formula; space group; system; functional; remark; result
CsAsTe2; R3m; -; DFT (LDA); -; CBM effective mass 0.12 mₑ
SrInN; P4/nmm; -; DFT-r2SCAN; -; "unit cell dimension a 3.885 Å; c 8.289 Å; density ρ 5.746 g/cm³; ⟨d_NN⟩ 2.229 Å"
NbTiSi; I4/mmm; on the lattice of HfTiSi; DFT-r2SCAN; -; near-Fermi-level density of states (DOS, window half-width ≈ 0.2 eV) 0.686 states/eV per atom
tetragonal Ba1 Mg1 Sr2; P4mm; -; OFR2; doubtful: it includes the strain energy of another functional's geometry; ΔE_f 0.0 eV/atom
Nb2MoAu2; I4/mmm; -; LAK; -; near-Fermi-level density of states (DOS, window half-width ≈ 0.2 eV) 0.541 states/eV per atom
tetragonal Ca1 P1 Sc1; P4/nmm; -; DFT-PBEsol; -; atomic volume 21 A^3/atom
orthorhombic Al1 As3 Ga1 In2 Sb1; Pmm2; -; optB88-vdW; without LO-TO splitting; top zone-centre optical mode 319 cm-1
trigonal Cs1 O8 P2 Rb2 Sc1; P-3m1; -; DFT-r2SCAN; -; ΔE_f -2.8 eV/atom
Li2MgHgN2; R3m; -; LMBJ; -; m_h* (harmonic average over directions) 0.543 mₑ
trigonal Cd3 S2 Sn1 Te2; P3m1; at 6 GPa; LAK; -; theoretical band gap 0.5 eV
AuInSTe; Cc; -; DFT-PBEsol; doubtful: two programs disagree under PBEsol; atomic volume 28 A^3/atom
monoclinic C1 Mo1 N1 Nb1; P21/m; on the lattice of TiNbCN; DFT-PBEsol; -; near-Fermi-level density of states (DOS, window half-width ≈ 0.2 eV) 0.471 states/eV per atom
Hg7Se3Te4; R3m; -; Stillinger-Weber (force field); -; "modulus of rigidity (Hill average) 15.82 GPa; Young's modulus (Voigt–Reuss–Hill average) 42.57 GPa; elastic stiffness constant C11 69.02 GPa; elastic stiffness constant C12 35.62 GPa; elastic stiffness constant C13 32.92 GPa; elastic stiffness constant C33 71.56 GPa"
tetragonal Ac1 Ag1 O1 Se1; P4/nmm; +0.5% biaxial strain in the (110) plane; r2SCAN+D3(BJ); -; "frequency of the lowest Γ-point optical mode (negative values denote imaginary frequencies) 43.51 cm-1; average ε_∞ 6.366; orientationally averaged refractive index in the long-wavelength limit 2.523"
rhombohedral Ag3 Ir2; R-3m; -; DFT-PBEsol; -; "elastic stiffness constant C33 290.1 GPa; elastic stiffness constant C44 45.39 GPa; Hill-averaged Poisson ratio 0.345; speed of sound (longitudinal, polycrystalline) 4.441 km/s; aggregate shear-wave velocity V_S 2.161 km/s; θ_D from elastic constants 290.8 K"
tetragonal Ag1 Ca1 In1; I4/mmm; -; rMS-RPBEl; -; near-Fermi-level density of states (DOS, window half-width ≈ 0.2 eV) 0.371 states/eV per atom